transition-state theory on optB88-vdW//r2SCAN+rVV10 (no better than guessing on published processes) run on bare Cu(111) versus methylated amorphous SiO2 (a model of SiOCH), with 2.8 Si-CH3 and 1.4 OH per nm², initial uptake of bis(cyclopentadienyl)ruthenium after the inhibitor butanethiol (100 Pa; a layer with a one-molecule gap in each cell wherever it stays), precursor supplied at 10 Pa (remark: r2SCAN+rVV10 missed its lab check on sticking probabilities; first steps on ideal surfaces, not a film's selectivity; one patch of a glass that a learned potential made; the slab may have a lower form; this approach missed its lab check on selectivity; uptake on Cu(111) is rough; uptake on SiOCH may be too low) finished: log10 of the uptake rate on Cu(111) over that on SiOCH (150 °C) = -7.9, log10 of the uptake rate on Cu(111) over that on SiOCH (250 °C) = -7.2